Crystal; Space group; Method; Result
GdGaO3 (gadolinium orthogallate); Pnma; r2SCAN; "density 8.14 g/cm3; signed distance to the hull of all other phases (positive above) 24 meV/atom; cohesive energy 6.01 eV/atom"
BAs (dopant: Si, doping density: 10^20/cm³, growth: 880 °C at anion share 0.2); -; VASP (PBEsol with hybrid band edges); "log10 of the hole concentration in cm⁻³ 19.74; acceptor ionization energy 0.0461 eV; supersaturation (μ − μ_sat) 0.438 eV"
0.95 µm of Ga4As3P, doped to 1e15 cm⁻³; -; VASP (mBJ); "V_(BR) 38.8 V; electron drift velocity v_d at breakdown 0.536 10⁷ cm/s; field at which a hole creates 10⁴ electron–hole pairs per centimetre travelled 0.407 MV/cm"
Si: the Si(001) surface with 1 Cl, 1 P, 1 Si and 2 H added, structure 1e81c6; -; our DFT code (PBEsol); E − E_initial -3.57 eV